Computed values

With HISS, we obtain for ZrRuNiSi2 (I-4m2) a near-Fermi-level density of states (DOS, window half-width ≈ 0.2 eV) of 0.313 states/eV per atom.
With DFT (LDA), we obtain for zinc-blende CoN a near-Fermi-level density of states (DOS, window half-width ≈ 0.2 eV) of 0.691 states/eV per atom and a mean Fermi speed of 5.121 10⁵ m/s.
Calculations on B2 IrAl (Pm-3m) ((110) biaxial strain, ε = +2.25%) with r2SCAN-L yield a near-Fermi-level density of states (DOS, window half-width ≈ 0.2 eV) of 0.330 states/eV per atom, a mean Fermi speed of 3.541 10⁵ m/s, an energy relative to the unstrained structure of 15.93 meV per atom and an average of the two in-plane principal stresses (tension taken as positive) of 8.147 GPa.
With r2SCAN+SOC, we obtain for V7Ru (Im-3m) a near-Fermi-level density of states (DOS, window half-width ≈ 0.2 eV) of 1.361 states/eV per atom.